Computed values

Si dangling bond (backed by three O) with added F near the interface of SiO2 on Si(001) under 1.5% biaxial tension, z = 3.6 Å into amorphous SiO2, with z = 0 at interface 2 by HISS (remark: one site in one model; shallow levels aren't counted; a lower structure may be missing) → stable charge q for E_V ≤ E_F ≤ E_C of Si 0.00 e
dangling bond on a Si atom back-bonded to three Si atoms, with F added, near the interface between HfSiO4 and Si(001), at a depth of 0.7 Å in Si, measured from interface 1 between its upper (001) face and HfSiO4 by HSE06 (remark: one site in one model; shallow levels aren't counted; a lower structure may be missing) → stable charge q for E_V ≤ E_F ≤ E_C of Si 0.00 e
an O vacancy near the interface of Si2N2O on Si(001), 1.9 Å into the amorphous Si2N2O from interface 1, at a site bonded to 2 Si by TASK (remark: one site in one model; shallow levels aren't counted) → stable charge q for E_V ≤ E_F ≤ E_C of Si 0.00 e